{"formula": "organosilicate glass (SiCOH) with one methyl group to three Si (modelled as Si30C10O55H30)", "case": "one HCl molecule, at one cell's bottleneck, centred 1.31 Å from the nearest atom of the undisturbed glass, closest contact H to H 2.37 Å", "xc": "rev-vdW-DF2 on r2SCAN+rVV10 geometries", "remark": "not checked against measurements; the glass is a bond-switching model; what the saddle joins is unconfirmed; a lower path may be missing; the top is approximate, as no saddle converged", "permeation activation energy EP (maximum along the most favorable pathway through the glass, measured from the free gas) [eV]": 0.71, "diffusion activation energy ED (maximum along the most favourable pathway through the glass, measured from the most stable site) [eV]": 1.15}
{"formula": "amorphous hydrogenated silicon nitride (SiN:H) with 20 atomic percent hydrogen (simulation cell Si44N62H26)", "case": "one Ne atom", "xc": "PBE0-D3(BJ) on r2SCAN+rVV10 geometries", "remark": "not checked against measurements; the glass is a bond-switching model; in some cells the barrier is only a lower bound for its path, or the top is approximate, as no saddle converged", "median permeation barrier over 5 cells (highest point on the lowest-barrier path through the glass, relative to the free gas) [eV]": 1.24, "median percolation barrier for diffusion through 5 glass cells, each measured from its deepest site [eV]": 1.15}
{"formula": "H-free amorphous silicon oxycarbide with 9 at.% C (Si42C10O64 model)", "case": "one Ar atom, at one cell's bottleneck, in a ring of 9 Si and 9 O atoms, centred 2.46 Å from the nearest atom of the undisturbed glass, closest contact Ar to O 2.61 Å", "xc": "r2SCAN+rVV10", "remark": "not checked against measurements; the glass is a bond-switching model", "permeation activation energy EP (maximum along the most favorable pathway through the glass, measured from the free gas) [eV]": 0.52, "diffusion activation energy ED (maximum along the most favourable pathway through the glass, measured from the most stable site) [eV]": 0.79, "ΔE_ZPE for the barrier to permeation [eV]": 0.02}
{"formula": "TiO2 (amorphous)", "case": "one Ne atom, at one cell's bottleneck, in a ring of 5 Ti and 5 O atoms, centred 1.79 Å from the nearest atom of the undisturbed glass, closest contact Ne to O 2.18 Å", "xc": "r2SCAN+rVV10", "remark": "not checked against measurements; a learned potential made the glass", "permeation activation energy EP (maximum along the most favorable pathway through the glass, measured from the free gas) [eV]": 1.93, "diffusion activation energy ED (maximum along the most favourable pathway through the glass, measured from the most stable site) [eV]": 1.71, "ΔE_ZPE for the barrier to permeation [eV]": 0.04}
{"formula": "hydrogenated amorphous carbon (a-C:H) with 36% H (modelled as C96H54)", "case": "one Kr atom, at one cell's bottleneck, in a ring of 24 C atoms, centred 1.75 Å from the nearest atom of the undisturbed glass, closest contact Kr to H 2.17 Å", "xc": "rev-vdW-DF2 on r2SCAN+rVV10 geometries", "remark": "not checked against measurements; the glass is a bond-switching model", "permeation activation energy EP (maximum along the most favorable pathway through the glass, measured from the free gas) [eV]": 2.30, "diffusion activation energy ED (maximum along the most favourable pathway through the glass, measured from the most stable site) [eV]": 2.56}
{"formula": "amorphous SiO2 of ordinary density, built by bond switching", "case": "one CO molecule, at one cell's bottleneck, in a ring of 7 Si and 7 O atoms, centred 2.18 Å from the nearest atom of the undisturbed glass, closest contact C to O 2.46 Å", "xc": "PBE0-D3(BJ) on r2SCAN+rVV10 geometries", "remark": "not checked against measurements; the glass is a bond-switching model", "permeation activation energy EP (maximum along the most favorable pathway through the glass, measured from the free gas) [eV]": 1.02, "diffusion activation energy ED (maximum along the most favourable pathway through the glass, measured from the most stable site) [eV]": 1.36}
{"formula": "porous OSG low-k dielectric (SiCOH) with Si:CH3 = 3:2 (represented by Si27C18O45H54)", "case": "one NH3 molecule, at one cell's bottleneck, centred 1.95 Å from the nearest atom of the undisturbed glass, closest contact H to H 2.35 Å", "xc": "r2SCAN+rVV10", "remark": "not checked against measurements; the glass is a bond-switching model; what the saddle joins is unconfirmed; one of the path's saddles is unconfirmed, so the barrier may be too low; a lower path may be missing", "permeation activation energy EP (maximum along the most favorable pathway through the glass, measured from the free gas) [eV]": -0.16, "diffusion activation energy ED (maximum along the most favourable pathway through the glass, measured from the most stable site) [eV]": 0.22, "ΔE_ZPE for the barrier to permeation [eV]": 0.04}
{"formula": "Si28B6P4O75 model of BPSG with three B and two P for every 14 Si", "case": "one N2 molecule, at one cell's bottleneck, in a ring of 5 Si, 1 B, 1 P and 7 O atoms, centred 2.26 Å from the nearest atom of the undisturbed glass, closest contact N to B 2.54 Å", "xc": "PBE0-D3(BJ) on r2SCAN+rVV10 geometries", "remark": "not checked against measurements; the glass is a bond-switching model", "permeation activation energy EP (maximum along the most favorable pathway through the glass, measured from the free gas) [eV]": 0.80, "diffusion activation energy ED (maximum along the most favourable pathway through the glass, measured from the most stable site) [eV]": 1.01}
{"formula": "amorphous Al2SiO5", "case": "one He atom, at one cell's bottleneck, in a ring of 4 Al, 2 Si and 6 O atoms, centred 1.73 Å from the nearest atom of the undisturbed glass, closest contact He to O 2.11 Å", "xc": "rev-vdW-DF2 on r2SCAN+rVV10 geometries", "remark": "not checked against measurements; a learned potential made the glass", "permeation activation energy EP (maximum along the most favorable pathway through the glass, measured from the free gas) [eV]": 1.02, "diffusion activation energy ED (maximum along the most favourable pathway through the glass, measured from the most stable site) [eV]": 1.02}
{"formula": "PSG with a cation fraction P/(P + Si) of 1/9 (model Si32P4O74)", "case": "one H2O molecule, at one cell's bottleneck, in a ring of 8 Si and 8 O atoms, centred 1.46 Å from the nearest atom of the undisturbed glass, closest contact H to O 1.56 Å", "xc": "r2SCAN on r2SCAN+rVV10 geometries", "remark": "not checked against measurements; the glass is a bond-switching model; a lower path may be missing", "permeation activation energy EP (maximum along the most favorable pathway through the glass, measured from the free gas) [eV]": 0.36, "diffusion activation energy ED (maximum along the most favourable pathway through the glass, measured from the most stable site) [eV]": 0.79}
{"formula": "Ta2O5 (amorphous)", "case": "one N2 molecule, at one cell's bottleneck, in a ring of 5 Ta and 5 O atoms, centred 1.86 Å from the nearest atom of the undisturbed glass, closest contact N to O 2.59 Å", "xc": "r2SCAN+rVV10", "remark": "not checked against measurements; a learned potential made the glass", "permeation activation energy EP (maximum along the most favorable pathway through the glass, measured from the free gas) [eV]": 1.29, "diffusion activation energy ED (maximum along the most favourable pathway through the glass, measured from the most stable site) [eV]": 1.37, "ΔE_ZPE for the barrier to permeation [eV]": 0.05}
{"formula": "a-SiC:H (42 at.% H, Si40C44H60)", "case": "one Kr atom, at one cell's bottleneck, centred 1.64 Å from the nearest atom of the undisturbed glass, closest contact Kr to H 2.08 Å", "xc": "rev-vdW-DF2 on r2SCAN+rVV10 geometries", "remark": "not checked against measurements; the glass is a bond-switching model", "permeation activation energy EP (maximum along the most favorable pathway through the glass, measured from the free gas) [eV]": 2.00, "diffusion activation energy ED (maximum along the most favourable pathway through the glass, measured from the most stable site) [eV]": 1.72}
{"formula": "hydrogenated amorphous silicon carbon nitride (SiCN:H) with 39 at.% H (model composition Si36N22C28H54)", "case": "one H2 molecule, at one cell's bottleneck, in a ring of 12 Si, 5 C and 7 N atoms, centred 1.75 Å from the nearest atom of the undisturbed glass, closest contact H to H 1.87 Å", "xc": "r2SCAN on r2SCAN+rVV10 geometries", "remark": "not checked against measurements; the glass is a bond-switching model", "permeation activation energy EP (maximum along the most favorable pathway through the glass, measured from the free gas) [eV]": 0.73, "diffusion activation energy ED (maximum along the most favourable pathway through the glass, measured from the most stable site) [eV]": 0.77}
{"formula": "amorphous SiOCN with 11 at.% H (Si40O40N18C10H14 model)", "case": "one Ne atom, at one cell's bottleneck, in a ring of 9 Si, 6 N and 3 O atoms, centred 1.61 Å from the nearest atom of the undisturbed glass, closest contact Ne to H 1.99 Å", "xc": "r2SCAN+rVV10", "remark": "not checked against measurements; the glass is a bond-switching model", "permeation activation energy EP (maximum along the most favorable pathway through the glass, measured from the free gas) [eV]": 0.28, "diffusion activation energy ED (maximum along the most favourable pathway through the glass, measured from the most stable site) [eV]": 0.43, "ΔE_ZPE for the barrier to permeation [eV]": 0.02}
{"formula": "fluorosilicate glass (SiOF) with 7% F (modelled as Si36F8O68)", "case": "one HF molecule, at one cell's bottleneck, centred 2.65 Å from the nearest atom of the undisturbed glass, closest contact H to O 2.19 Å", "xc": "rev-vdW-DF2 on r2SCAN+rVV10 geometries", "remark": "not checked against measurements; the glass is a bond-switching model; the gas only turns or shifts at the saddle", "permeation activation energy EP (maximum along the most favorable pathway through the glass, measured from the free gas) [eV]": -0.10, "diffusion activation energy ED (maximum along the most favourable pathway through the glass, measured from the most stable site) [eV]": 0.27}
{"formula": "organosilica glass (SiCOH) with equimolar CH3 and Si (model composition Si22C22O33H66)", "case": "one triplet O2 molecule, at one cell's bottleneck, centred 1.68 Å from the nearest atom of the undisturbed glass, closest contact O to H 2.18 Å", "xc": "r2SCAN on r2SCAN+rVV10 geometries", "remark": "not checked against measurements; the glass is a bond-switching model; the search can miss sites where the gas takes an electron or reacts; what the saddle joins is unconfirmed; the barrier is only a lower bound for its path; a lower path may be missing; the top is approximate, as no saddle converged", "permeation activation energy EP (maximum along the most favorable pathway through the glass, measured from the free gas) [eV]": 0.53, "diffusion activation energy ED (maximum along the most favourable pathway through the glass, measured from the most stable site) [eV]": 0.55}
{"formula": "amorphous SiBCN with 8 at.% H (Si28B24N54C8H10 model)", "case": "one H2O molecule, at one cell's bottleneck, in a ring of 4 Si, 5 B and 9 N atoms, centred 1.78 Å from the nearest atom of the undisturbed glass, closest contact O to H 1.86 Å", "xc": "r2SCAN on r2SCAN+rVV10 geometries", "remark": "not checked against measurements; the glass is a bond-switching model; for the intact gas, which may also react with the glass; a lower path may be missing", "permeation activation energy EP (maximum along the most favorable pathway through the glass, measured from the free gas) [eV]": 0.01, "diffusion activation energy ED (maximum along the most favourable pathway through the glass, measured from the most stable site) [eV]": 0.72}